[DFT-r2SCAN] monoclinic β-Ga2O3 (C2/m) with 4.17% of the Ga atoms replaced by Mn (1.6×10²¹ cm⁻³), uncharged dopants in a regular array, each next to 6 oxygen atoms, r2SCAN lattice as before doping, mirror-only site symmetry, SOC ignored (remark: not checked against measurements; another form is close in energy, and other methods may prefer it): theoretical mean energy of the third-lowest majority-spin impurity band in the gap (above the valence band edge) = 2.69 eV, theoretical bottom of the third-lowest majority-spin impurity band in the gap (above the valence band edge) = 2.61 eV, theoretical top of the third-lowest majority-spin impurity band in the gap (above the valence band edge) = 2.75 eV, filling of the third-lowest majority-spin impurity band in the gap = 0.0 %, share on Mn of the third-lowest majority-spin impurity band in the gap = 65 %, share on Mn's neighbors of the third-lowest majority-spin impurity band in the gap = 26 %